Calculations on gaseous SnCl3(dmae) (dmae: 2-dimethylaminoethoxo) with PBE0-D3(BJ) yield a closest Sn-Cl separation between the central atom and its ligands of 2.328 angstrom, a d_max(Sn-Cl), center to ligand of 2.345 angstrom, a R(Sn-O), central atom-ligand of 1.973 angstrom, a R(Sn-N), central atom-ligand of 2.382 angstrom, a q(Sn) of the central atom, IAO of 1.39 e and a net atomic charge of the central tin atom by Bader partitioning of 2.19 e. With ωB97X-D3(BJ), we obtain for gaseous SnCl3(NEt2)⁻ (doublet, anion of: trichloro(diethylamido)tin) a shortest Sn–Cl bond length (central atom to ligand) of 2.396 angstrom, a longest Sn–Cl distance from the central atom to a ligand of 2.524 angstrom, a Sn–N distance of 2.061 angstrom, a smallest ∠(Cl–Sn–Cl) of 99 degrees, a largest Cl–Sn–Cl bond angle of 153 degrees and a minimum bond angle θ(Cl–Sn–N) of 97 degrees. With ωB97X-D3(BJ), we obtain for gaseous SnCl3(OH)⁻ (doublet, anion of: trichloro(hydroxo)tin) a shortest Sn–Cl bond length (central atom to ligand) of 2.399 angstrom, a longest Sn–Cl distance from the central atom to a ligand of 2.528 angstrom, a Sn–O distance of 1.983 angstrom, a smallest ∠(Cl–Sn–Cl) of 101 degrees, a largest Cl–Sn–Cl bond angle of 155 degrees and a minimum bond angle θ(Cl–Sn–O) of 91 degrees. With ωB97X-D3(BJ), we obtain for gaseous SnCl3(NH2)⁻ (doublet, anion of: amidotrichlorotin) a shortest Sn–Cl bond length (central atom to ligand) of 2.419 angstrom, a longest Sn–Cl distance from the central atom to a ligand of 2.506 angstrom, a Sn–N distance of 2.036 angstrom, a smallest ∠(Cl–Sn–Cl) of 100 degrees, a largest Cl–Sn–Cl bond angle of 158 degrees and a minimum bond angle θ(Cl–Sn–N) of 93 degrees. With ωB97X-D3(BJ), we obtain for gaseous SnCl3(O2CH) (name: trichloro(formato)tin) a shortest Sn–Cl bond length (central atom to ligand) of 2.278 angstrom, a longest Sn–Cl distance from the central atom to a ligand of 2.293 angstrom, a shortest Sn–O bond length (central atom to ligand) of 2.084 angstrom, a longest Sn–O distance from the central atom to a ligand of 2.321 angstrom, a smallest ∠(Cl–Sn–Cl) of 104 degrees and a largest Cl–Sn–Cl bond angle of 117 degrees. With ωB97X-D3(BJ), we obtain for gaseous SnCl2(NEt2) (name: dichloro(diethylamido)tin) a shortest Sn–Cl bond length (central atom to ligand) of 2.401 angstrom, a longest Sn–Cl distance from the central atom to a ligand of 2.411 angstrom, a Sn–N distance of 2.331 angstrom, a Cl–Sn–Cl angle of 97 degrees, a minimum bond angle θ(Cl–Sn–N) of 84 degrees and a widest angle at tin between Sn–Cl and Sn–N bonds of 90 degrees. With PBE0-D3(BJ), we obtain for gaseous SnCl3(hfac) (hfac: hexafluoroacetylacetonato) a closest Sn-Cl separation between the central atom and its ligands of 2.298 angstrom, a d_max(Sn-Cl), center to ligand of 2.316 angstrom, a closest Sn-O separation between the central atom and its ligands of 2.073 angstrom, a d_max(Sn-O), center to ligand of 2.192 angstrom, a q(Sn) of the central atom, IAO of 1.46 e and a net atomic charge of the central tin atom by Bader partitioning of 2.26 e. With ωB97X-D3(BJ), we obtain for gaseous SnCl2(OMe2)⁻ (doublet, in loosely held pieces, anion of: dichloro(dimethyl ether)tin) a minimum Sn-Cl distance of 2.479 angstrom and a Sn–O distance of 4.982 angstrom. With PBE0-D3(BJ), we obtain for gaseous SnCl3(iPr-amd) (iPr-amd: N,N'-diisopropylacetamidinato) a closest Sn-Cl separation between the central atom and its ligands of 2.335 angstrom, a d_max(Sn-Cl), center to ligand of 2.357 angstrom, a closest Sn-N separation between the central atom and its ligands of 2.122 angstrom, a d_max(Sn-N), center to ligand of 2.196 angstrom, a q(Sn) of the central atom, IAO of 1.35 e and a net atomic charge of the central tin atom by Bader partitioning of 2.16 e. With ωB97X-D3(BJ), we obtain for gaseous SnCl2(OEt)⁺ (singlet, cation of: dichloro(ethoxo)tin) (remark: the ion is at best metastable) a shortest Sn–Cl bond length (central atom to ligand) of 2.217 angstrom, a longest Sn–Cl distance from the central atom to a ligand of 2.228 angstrom, a Sn–O distance of 1.879 angstrom, a Cl–Sn–Cl angle of 119 degrees, a minimum bond angle θ(Cl–Sn–O) of 117 degrees and a widest angle at tin between Sn–Cl and Sn–O bonds of 124 degrees. Calculations on gaseous SnCl4(SMe2)⁻ (doublet, anion of: tetrachloro(dimethyl sulfide)tin) with ωB97X-D3(BJ) yield a shortest Sn–Cl bond length (central atom to ligand) of 2.402 angstrom, a longest Sn–Cl distance from the central atom to a ligand of 2.516 angstrom, a Sn–S distance of 3.015 angstrom, a smallest ∠(Cl–Sn–Cl) of 97 degrees, a largest Cl–Sn–Cl bond angle of 154 degrees and a minimum bond angle θ(Cl–Sn–S) of 81 degrees.